At the r²SCAN+rVV10 level, Pmc21 AlGaN2(010) on Fm-3m Ni(100) (remark: this method missed its lab check) shows a static permittivity of the film along the normal of 8.77.
According to r²SCAN+rVV10, Ag(001) on BP(110) (zinc blende structure) (remark: this method failed its lab check) has a work of separation of 1.51 J/m², a work of adhesion (at most twice the metal's surface energy) of 1.51 J/m² and a contact angle of 80 degrees.
According to r²SCAN+rVV10, Os(0001) on CaF2(111) (fluorite structure) has a spacing of 2.24 Å.
According to r²SCAN+rVV10, AcBr3(10-10) [P6_3/m] covered by MoO2(100) [P4_2/mnm] has a shortest distance across of 2.61 Å and an interface dipole of 0.22 eV.
At the r²SCAN with hybrid band edges level, a film of Al0.9Er0.1O1.5 on GaN (remark: a learned potential made the glass; 4f levels left out) shows a hole barrier of 1.456 eV.
According to r²SCAN+rVV10, R-3m NaInSe2(01-12) on R3m Sb2TeSe2(0001) has a work of separation of 0.21 J/m² and a shortest distance across of 3.55 Å.
At the r²SCAN+rVV10 level, the paratellurite-structured TeO2(100)/Au(111) interface shows a spacing of 2.88 Å.
According to r²SCAN with HSE06 band edges, MoIr/ZnO(0001) (remark: this method failed its lab check) has an electron barrier of 0.64 eV and a hole barrier of 1.86 eV.
According to r²SCAN with hybrid band edges, amorphous AlLaO3 on Si(001) (remark: a learned potential made the glass; this method failed its lab check) has a hole barrier of 2.94 eV and a photoemission threshold of 3.06 eV. Experiment gives the interface of Si with LaAlO3 (amorphous) a valence band offset of 3.2 eV (Si's edge is the higher).
At the r2SCAN meta-GGA level, Hf-doped Au shows a slope of the stacking-fault energy of 0.879 mJ/m² per at.%, a stacking-fault energy of the pure metal of 32.428 mJ/m² and a volume added per dissolved atom of 2.738 Å³.
According to r²SCAN with HSE06 band edges, TiGe2 on In2AsP(110) (remark: this method failed a lab check: a barrier's change between two contacts on one III–V crystal; this method failed a lab check: a barrier's change between two nitrides or other such compounds on Si or Ge) has an electron barrier of -0.14 eV and a hole barrier of 0.89 eV.
At the r²SCAN+rVV10 with HSE06 band edges level, a MoTeSe/MoSeTe heterobilayer (remark: this method failed a lab check: barrier for holes) shows a hole barrier from the lower sheet into the upper of 0.684 eV.
According to r2SCAN meta-GGA, Y_Ni at the NiSi0.5Ge0.5(010)/Si0.5Ge0.5(001) interface (0.81×10¹⁴ atoms/cm²) (remark: another sort of site lies lower; an idealized interface; this method failed its lab check) has a segregation energy (from the interior of NiSi0.5Ge0.5) of -1.81 eV and a shift of the electron barrier (doped less clean) of -0.06 eV.
At the r²SCAN+rVV10 with HSE06 band edges level, Cmce LaOS(201) on Imma Zn2SnO4(010) [spinel (110)] shows a valence offset (film less substrate) of 1.95 eV and a conduction offset (film less substrate) of 1.65 eV.
According to r2SCAN meta-GGA, Al2O3 covered by crystalline TaC, with 2 interfacial O atoms per nm² (remark: a learned potential made the glass) has a work function of the parted electrode of 5.454 eV and a unrelaxed work of separation of 2.902 J/m².
At the r²SCAN+rVV10 level, RuIn3(100) [P4_2/mnm] covered by MgAu(100) [Pm-3m] shows a shortest distance across of 2.71 Å and an interface dipole of 0.65 eV.
According to r²SCAN+rVV10 with dielectric-dependent hybrid r²SCAN band edges, the GaN(10-10) [P6_3mc]/6H SiC(0001)A interface, lattice match 2 (remark: this method missed its lab check) has a valence offset (film less substrate) of -0.94 eV and a conduction offset (film less substrate) of -0.52 eV.
According to r²SCAN+rVV10, P213 PtAl(110) on Im-3 IrSb3(110) has a shortest distance across of 2.42 Å.
At the r²SCAN+rVV10 with HSE06 band edges level, Pd7Se2(10-1) [P2_1/c]/MoO3(100) [Pnma] (remark: this method failed a lab check: a barrier's change between two metals on one substrate) shows an electron barrier of 0.28 eV and a hole barrier of 2.92 eV.
According to r²SCAN with HSE06 band edges, HfGe2/AlGaAs2(110) (remark: this method failed a lab check: a barrier's change between two contacts on one III–V crystal; this method failed a lab check: a barrier's change between two nitrides or other such compounds on Si or Ge) has an electron barrier of 0.86 eV and a hole barrier of 0.88 eV.
At the r²SCAN+rVV10 level, Pm-3m NiAl(110) on F-43m CdS(110) shows a shortest distance across of 2.31 Å and an interface dipole of 0.56 eV.
At the r2SCAN meta-GGA level, Al2O3 covered by crystalline Zr3HfC4 (remark: a learned potential made the glass; this method failed its lab check) shows an effective work function of 4.621 eV.
At the r²SCAN+rVV10 level, GaAs(100) [F-43m] covered by MgF2(100) [P4_2/mnm] shows a work of separation of 0.21 J/m², a shortest distance across of 2.33 Å and an interface dipole of -0.01 eV.
According to r²SCAN+rVV10, ZrO2(110) [Fm-3m] covered by KHgF3(110) [Pm-3m] has a work of separation of 1.82 J/m², a shortest distance across of 2.03 Å and an interface dipole of 1.06 eV.
According to r2SCAN meta-GGA, As in place of Si at the interface of IrSi(001) on Si(111) (1.3×10¹⁴ per cm²) (remark: an idealized interface; this method failed its lab check) has an electron barrier of 0.12 eV and a hole barrier of 0.66 eV.
According to r²SCAN+rVV10, P4/mmm NbIr(100) on P-3m1 Ho2O2Se(01-11) (remark: this method failed a lab check: work of separation) has a work of separation of 2.03 J/m².
According to r2SCAN meta-GGA, V3Si on AlN(0001) has an interface energy of 1.52 J/m².
According to r²SCAN with HSE06 band edges, ScGa2 on AlGaN2(000-1) (remark: this method failed its lab check) has an electron barrier of 1.38 eV and a hole barrier of 2.81 eV.
According to r²SCAN with HSE06 band edges, VSb2/AlN(0001) (remark: this method failed its lab check) has an electron barrier of 1.87 eV and a hole barrier of 3.74 eV.
According to r²SCAN+rVV10, NiSi2(111) [Fm-3m] covered by TeO2(110) [P4_12_12] (remark: this method missed its lab check) has a static permittivity of the film along the normal of 21.2.
At the r²SCAN+rVV10 with HSE06 band edges level, the MgSiAs2(101) [I-42d]/TiCoSb(110) [F-43m] interface shows a valence offset (film less substrate) of -0.36 eV and a conduction offset (film less substrate) of 0.00 eV.
At the r²SCAN+rVV10 level, Pm-3m LaMg(100) on P4mm PbTiO3(100) shows a shortest distance across of 2.49 Å and an interface dipole of -0.94 eV.